Calculated properties

r2SCAN+U run on NaNiInCl6 in P-31c finished: N_V (300 K) = 1.2e+21 per cm³, energy separation to the next valence band of the same spin = 0.00 eV, magnitude of the VBM offset between spin channels = 0.12 eV
r²SCAN run on Pd7AuSe2 in I4/mmm finished: L* (CIELAB colour) = 81, CIE a* = 1, CIELAB b* (+ yellow, − blue) = 2, C* = 2
r2SCAN+rVV10 run on CsRb2Ge2Br7 in C2/m finished: principal component of the electric field gradient at the cesium site = 1.87 ×10²¹ V/m², Cs quadrupolar asymmetry parameter η_Q = 0.20, size of the Cs NMR quadrupolar coupling C_Q = 0.155 MHz, frequency of the uppermost Cs NQR line = 0.033 MHz, principal component of the electric field gradient at the rubidium site = -1.48 ×10²¹ V/m², Rb quadrupolar asymmetry parameter η_Q = 0.09
r²SCAN run on Zr8Fe2Ni in C2/m finished: 4d-projected local density of states at the Fermi level per eV per zirconium atom = 0.85, 3d-projected local density of states at the Fermi level per eV per iron atom = 0.55, 3d-projected local density of states at the Fermi level per eV per nickel atom = 0.60
r²SCAN run on Ca2Pt2Al3 in C2/m finished: average Bader volume per Ca atom = 14.3 Å^3, average Bader volume per Pt atom = 37.3 Å^3, average Bader volume per Al atom = 12.7 Å^3
r2SCAN+rVV10 run on ordered TaSe0.5S1.5 in P-6m2 (remark: metallic, and in good metals electrons carry most of the heat) finished: bulk/shear modulus ratio = 1.77, compressional wave velocity = 3.57 km s⁻¹, v_t = 2.03 km s⁻¹, average sound speed v_avg = 2.25 km s⁻¹, T_Debye = 246 K, minimum lattice thermal conductivity κ_min = 0.57 W/(m·K)
r²SCAN run on Co4Ni in I4/m finished: Im ε_inter at ħω = 0.5 eV = 92, Im ε_inter at ħω = 0.75 eV = 45, Im ε_inter at ħω = 1 eV = 32, Im ε_inter at ħω = 1.25 eV = 25, Im ε_inter at ħω = 1.5 eV = 21, Im ε_inter at ħω = 2 eV = 19
r²SCAN run on CaY2Si2S8 in Cc finished: rigidity modulus = 17.1 GPa, Young's modulus = 45.6 GPa, Poisson ratio (ν) = 0.33, mass per unit volume = 3.02 g/cm³, bulk modulus of elasticity = 44.1 GPa, universal elastic anisotropy index = 0.65
r²SCAN run on HfAuSi in Cmcm finished: electronic density of states N(E_F) with SO coupling = 0.37 per eV per atom
r²SCAN run on Na2LiInP2 in Ibam finished: mean atomic volume = 21.2 Å3/atom
r²SCAN run on ScMgCo in Cmcm finished: DOS at E_F = 0.54 per eV per atom
r2SCAN+rVV10 run on C4H8ClN3O in P21/c finished: b-axis electron effective mass = 1.9 m₀, electron effective mass at 16° from the c axis = 7.7 m₀, CB effective mass m_e* at 16° from the a* direction = 40 m₀
r²SCAN run on MgAgIn2 in I4/mmm finished: shortest Ag–In distance = 2.93 Å, shortest Mg–Ag distance = 2.95 Å, distance between nearest indium atoms = 3.13 Å
r²SCAN run on Rb2Na3InO4 in Pnnm finished: m_e* = 0.38 m₀
r2SCAN+rVV10 run on LaYGeS in R3m finished: 4p orbital population per Ge atom (occupied states) = 3.1, occupied Ge 4p band center relative to the Fermi level = -1.10 eV, 3p orbital population per S atom (occupied states) = 4.7, occupied S 3p band center relative to the Fermi level = -4.07 eV
HSE06 run on Rb2KYCl6 in P21/c finished: calculated band gap = 6.87 eV
r2SCAN+U run on Fr3CaMn2F9 in P-3m1 finished: formation energy per atom = -3.21 eV per atom
r²SCAN run on LaGa4 in Imma finished: incompressibility = 68 GPa
r²SCAN run on ZrRhPt in P63/mmc finished: principal component of the electric field gradient at the zirconium site = 4.97 ×10²¹ V/m², Zr quadrupolar asymmetry parameter η_Q = 0.00, size of the Zr NMR quadrupolar coupling C_Q = 21.1 MHz, frequency of the uppermost Zr NQR line = 6.34 MHz, principal component of the electric field gradient at the rhodium site = 9.25 ×10²¹ V/m², Rh quadrupolar asymmetry parameter η_Q = 0.00
r²SCAN run on Sc6Ge2BiTe3 in C2/m finished: second-order elastic constant C46 = -5.8 GPa
r2SCAN+U run on Ag2NiO3 in P-3m1 finished: shortest Ni–O distance = 2.05 Å, shortest Ag–O distance = 2.30 Å
r²SCAN run on Sc3GeSe2 in Immm finished: incompressibility = 84 GPa
r²SCAN run on Mn2Zn5 in C2/c finished: net magnetization = 0.00 Bohr magnetons per atom
HSE06 run on AgSbCl6 in C2/m finished: calculated minimum direct energy gap = 2.18 eV, calculated energy gap including spin-orbit interaction = 2.01 eV, calculated minimum vertical band gap in the presence of SOC = 2.18 eV